Calculated properties

formula, system, theory, remark, "apparent activation barrier, referenced to the gas-phase reactant [eV]"
reaction Ir(C2H4)2(Cp)* → Ir(C2H4)2* + (Cp)* on Ir(211) precovered with 5.5 H per nm², 1.82 nm² of surface per periodic cell, RPBE//rev-vdW-DF2, "the barrier may be far too high, as the path may not begin at the reactant's lowest pose", 1.35
the reaction HCOOH* → HCO* + OH* on Ru(0001) precovered with 1.9 (MeCp) per nm², 1.59 nm² cell, rev-vdW-DF2, this method missed its lab check on clean surfaces' barriers; any barrier to entering the layer is left out, -0.51
reaction CH3OH* → CH3* + OH* on Mo(110) precovered with 1.1 PhMe per nm², 1.75 nm² of surface per periodic cell, r2SCAN+rVV10//rev-vdW-DF2, the same calculation in rev-vdW-DF2 missed its lab check on clean surfaces' barriers; any barrier to entering the layer is left out, 0.05
"H elimination from the cod ligand, Cu(hfac)(cod)* → Cu(cyclo[CCH2CH2CHCHCH2CH2CH])(hfac)* + H*, on Al-terminated θ-CuAl2(001) at a CH3CH(CH2)CH3 precoverage of 1.6 nm⁻²", "1.83 nm² cell, cod: 1,5-cyclooctadiene, hfac: hexafluoroacetylacetonate", r2SCAN+rVV10//rev-vdW-DF2, "the same calculation in rev-vdW-DF2 missed its lab check on clean surfaces' barriers; the layer has a lower arrangement that the search missed; the barrier may be too high, as the path starts above the reactants' lowest state; the barrier may be too low, as DFT didn't follow the whole path", -2.63